pristine cobalt (0001) substrate, surface Co atom (bonded to 9 Co, and to Al of the adsorbate; level with the adsorbate-free surface's top heavy atom; one of 3 alike) beside reacted AlEt3 (split into C4H10Al (on Co) and C2H5 (on Co)), adsorption density 1.19 nm⁻²; PBEsol ΔSCF on r²SCAN+rVV10 geometries (remark: its lab check passed, but had no case like this; other products may be lower; about the mean of a spin-split line); Co 2p3/2 binding energy shift relative to the substrate peak: -0.14 eV
clean CoSi2(111) with the surface stacking sequence Si/Co/Si, surface Co atom (bonded to 7 Si, and to Si of the adsorbate; 0.5 Å below the adsorbate-free surface's top heavy atom) beside intact adsorbed SiF2, adsorption density 0.91 nm⁻²; RPBE ΔSCF on r²SCAN+rVV10 geometries (remark: its lab check passed, but had no case like this); Co 2p3/2 binding energy shift relative to the substrate peak: 0.01 eV